Calculated properties

We ran LDA (VWN) on Y3Cu (P4/mmm) and found that its DOS near E_F (about ±0.2 eV) is 1.386 states/eV per atom and its average Fermi velocity is 2.379 10⁵ m/s.
We ran MVS on Sr2FeO3 (Immm) and found that its DOS near E_F (about ±0.2 eV) is 0.129 states/eV per atom, its spin polarization around the Fermi energy is -66.83 % and its largest atomic spin magnetic moment is 3.701 μ_B. Experimentally, Sr2FeO3 (phase not stated) has an ordered moment of 3.1 μB (for Fe).
We ran GGA-PBEsol on a (110)-oriented surface of NiAu4Cu5 (P4/mmm) (8.2 Å thin film) (remark: doubtful) and found that its DOS near E_F (about ±0.2 eV) is 0.432 states/eV per atom.
When a (100)-oriented surface of TiAl3-type TaNi3 (5.4 Å thin film) is calculated with vdW-DF2, the DOS near E_F (about ±0.2 eV) is 1.099 states/eV per atom.